With r2SCAN, we obtain for the barium–tantalum complex (Ba_Hf–Ta_Hf) in monoclinic hafnium(IV) oxide in #14 (remark: the host may rearrange around Ba_Hf–Ta_Hf(+1)) a metastable ε(0/1+) − Ev of 0.53 eV.
Calculations on the arsenic–bismuth complex (As_Ge–Bi_Ge) in diamond-cubic germanium with r2SCAN yield a metastable ε(1+/2+) − Ev of 0.18 eV and a metastable ε(0/1+) − Ev of 0.11 eV.
With HSE06, we obtain for C on Si's site in beta-Si3N4 in P63/m (remark: C_Si(-4) can rearrange into a lower defect; some electrons of C_Si(-4) may be the host's own; C_Si(-4) may not be converged) a metastable ε(4−/3−) − Ev of 5.39 eV and a metastable Ec − ε(4−/3−) of 0.39 eV.
Calculations on the tin–vacancy complex (Sn_Ga–Vac_Ga) in InGaZnO4 (indium gallium zinc oxide) in #10 (alloy in an ordered configuration) with r2SCAN yield a metastable ε(1−/0) − Ev of 0.35 eV and a metastable ε(2−/1−) − Ev of 0.73 eV.